First-principles data

Within r2SCAN ΔSCF, the nearest metal to an H on metal at an O vacancy holding one H (charge +1) in amorphous InGaZnO_x (In/Ga/Zn molar ratio 3/2/1) (remark: not checked against measurements; a learned potential made the glass; some sites include a lasting rearrangement of the glass) is found to have a 1-sigma scatter of the Ga 2p core-electron binding energy shift (ΔCEBE) across 13 sites where the atom concerned is gallium of 0.29 eV and a 1-sigma scatter of the In 3d core-electron binding energy shift (ΔCEBE) across 10 sites where the atom concerned is indium of 0.28 eV. Within LAK ΔSCF on r2SCAN geometries, a metal with a share of the trapped electrons at interstitial H (charge -1; with two electrons trapped on metals) in amorphous InGaZnO_x (In/Ga/Zn molar ratio 3/1/2) (remark: not checked against measurements; a learned potential made the glass; most sites may ionize in a larger cell; some sites include a lasting rearrangement of the glass; most sites are probably less stable than at charge +1) is found to have a 1-sigma scatter of the Ga 2p core-electron binding energy shift (ΔCEBE) across 7 sites where the atom concerned is gallium of 0.28 eV.